Computed values

When the (110) surface plane of ordered Sn0.5Si0.5O2 (I41/amd, tetragonal) (7.0 Å thin film) is calculated with HSE06@PBE, the computed band gap E_g is 3.34 eV.

When the (0001) surface plane of β-tin(IV) nitride (P63/m, hexagonal) (8.6 Å thin film) is calculated with DFT (PBEsol) (remark: doubtful: the gap is so narrow that the bands may be crossed or inverted), the computed band gap E_g is 0.05 eV. When bulk Sn3N4 (γ, spinel, Fd-3m) is measured, the band gap is 1.6 eV (direct, approximate).

We ran DFT (r2SCAN) on PbGe2C (P-6m2, hexagonal) and found that its computed band gap E_g is 0.00 eV.

When a sheet of Nb2W2Te3Se5 is calculated with DFT (PBE) (remark: doubtful: the gap is so narrow that the bands may be crossed or inverted), the computed band gap E_g is 0.03 eV.

When the (100) surface of In2AlAs3 (Imm2) (4.2 Å film) is calculated with PBE+D3(BJ), the computed band gap E_g is 1.64 eV.

When the (010) surface plane of ScCu2InO4 (C2/m, monoclinic) (6.4 Å thin film) is calculated with hybrid DFT (HSE06), the computed band gap E_g is 2.10 eV.

We ran PBE+D3 on the (11-20) surface plane of InGaAlN3 (P3m1, trigonal) (4.9 Å thin film) and found that its computed band gap E_g is 0.75 eV.

We ran HSE06@PBE on B4Sb3P (P-43m) and found that its computed band gap E_g is 1.33 eV.